Simulation summary

[r2SCAN] Pt₃AlGeSi in P2₁/c, #14: calculated band gap = 0.00 eV
[r2SCAN] Nb₁₂WC₁₃ in R3̄, #148: E_f = -0.57 eV atom⁻¹
[r2SCAN+rVV10] Ca₁₅GeSi₁₆N₃₂ in P1, #1: B_0 = 140 GPa
[LDA against the same mixture relaxed again] Th₇Co₄Ge₂Si₇ in Pm, #6, compare: mixture: LDA decomposition energy (compound minus competing-phase mixture) = 29 meV atom⁻¹
[HSE06] Ba₂Sr₃O(O₂)₄ in C2/m, #12: calculated minimum direct energy gap = 4.29 eV, calculated band gap with SOC = 4.27 eV
[r2SCANh] Cu16GaB15S32 in P-4: E_f = -0.49 eV atom⁻¹
[r2SCAN] NiHg₃ in P3̄m1, #164: E_f = 0.12 eV atom⁻¹
[r2SCAN] Ca₁₂Gd₅AlTa₆O₃₆ in P1̄, #2: E_f = -3.40 eV atom⁻¹